{"formula": "tetragonal ordered Sn0.25Ge0.5Si0.25", "sg": "I-42d", "case": "(112) facet", "xc": "DFT-r2SCAN", "remark": "may be polar", "E_surf [J/m²]": 1.1}
{"formula": "rhombohedral Al6Zn8Cu3Ca2", "sg": "R-3m", "case": "(01-12) facet", "xc": "DFT-r2SCAN", "E_surf [J/m²]": 1.2}
{"formula": "tetragonal InCd", "sg": "P4/nmm", "case": "(103) facet", "xc": "r2SCAN+rVV10", "remark": "perhaps lowered by a distortion", "E_surf [J/m²]": 0.6}
{"formula": "CoOs2As6", "sg": "P-1", "case": "(20-3) surface, no spin", "xc": "DFT-r2SCAN", "E_surf [J/m²]": 1.3}
{"formula": "tetragonal ordered Ge0.75Si0.25O2", "sg": "P-4", "case": "(101) facet", "xc": "DFT-r2SCAN", "remark": "may be polar", "E_surf [J/m²]": 1.2}
{"formula": "monoclinic CuZrHf", "sg": "C2/m", "case": "(40-1) facet", "xc": "DFT-r2SCAN", "E_surf [J/m²]": 2.0}
{"formula": "CaY3O2N2", "sg": "P4/mmm", "case": "(100) surface", "xc": "DFT-r2SCAN", "E_surf [J/m²]": 1.1}
{"formula": "hexagonal RuReB4", "sg": "P-6m2", "case": "(21-30) facet", "xc": "DFT-r2SCAN", "E_surf [J/m²]": 3.3}
{"formula": "tetragonal GaCuNi8Co6", "sg": "I4/mmm", "case": "(111) facet", "xc": "DFT-r2SCAN", "E_surf [J/m²]": 2.0}
{"formula": "D88 pentatitanium trisilicide", "case": "(10-11) facet", "xc": "DFT-r2SCAN", "E_surf [J/m²]": 2.4}
{"formula": "monoclinic Al4Ge3O12", "sg": "C2/m", "case": "(201) facet", "xc": "DFT-r2SCAN", "E_surf [J/m²]": 1.2}
{"formula": "ZnFeS2", "sg": "P-4m2", "case": "(101) surface", "xc": "DFT-r2SCAN", "remark": "may be polar", "E_surf [J/m²]": 0.8}
{"formula": "chalcopyrite silver indium telluride", "case": "(102) facet", "xc": "r2SCAN+rVV10", "E_surf [J/m²]": 0.4}
{"formula": "Be2GeO4", "sg": "Pc", "case": "(010) surface", "xc": "DFT-r2SCAN", "E_surf [J/m²]": 0.9}
{"formula": "rhombohedral Cs3Hf3Ge3TaO16", "sg": "R3m", "case": "(10-11) facet", "xc": "DFT-r2SCAN", "E_surf [J/m²]": 0.7}
{"formula": "AlB2-type tantalum diboride", "sg": "P6/mmm", "case": "(10-11) facet", "xc": "DFT-r2SCAN", "E_surf [J/m²]": 1.5}